Simulation summary

Q: What does DD-r2SCAN + one-dimensional multiphonon theory with HSE06 coupling give for Al_Hf in monoclinic HfO2 (spin-polarized, total moment 1 μB at charge state 0 and 0 μB at charge state -1) (remark: the same atoms are lower as another defect; the host also self-traps holes; from an extrapolated curve; near or past the s-wave limit, so it only shows fast capture; such values missed their lab check badly, and real capture can be far faster)?
A: The direct multiphonon-emission cross section for valence-band hole capture at 300 K, q = -1 is 1.2e-12 cm².